Calculated properties

CeIr₃ (No. 166) by WC (remark: doubtful: the average over energy may be far from the value at the Fermi level itself, and can even change the other way) → average DOS within approximately ±0.4 eV of the Fermi level 1.534 states/eV per atom
InYAl2N4 (P3m1), (11-20) surface, 8.5 Å film by r²SCAN (remark: doubtful: it includes the strain energy of another functional's geometry) → surface energy per unit area 1.1 J/m²
L12 Fe3Ni (Pm-3m), (111) surface, 4.0 Å film by PBEsol (remark: doubtful) → electron spin polarization in an energy window around E_F -75.74 %, maximum spin magnetic moment on a single atom 2.721 Bohr magnetons
InGa₃Se₄ (No. 8) by PET-OMat-S+D3(BJ) (machine-learned potential) → lowest zone-center optical phonon frequency (negative if imaginary) 48.15 cm^-1
NbWS₄ (No. 6) by PBE+D3(BJ) → atomic volume 18 Å³ per atom
HfZrTi₂O₈ (No. 6), P dopant on an O site (site 7 of 8), 1/16 substitution by PBEsol → net μ_spin per cell 1 Bohr magnetons, maximum spin magnetic moment on a single atom 0.380 Bohr magnetons
Au (No. 225), neutral N interstitial, 27 atoms/cell by PBE → maximum displacement of a host atom from its unrelaxed position 0.241 Å
(112̄0)-oriented LiCuHBr surface (No. 160), d_slab = 7.5 Å by PBE → surface energy per unit area 0.1 J/m²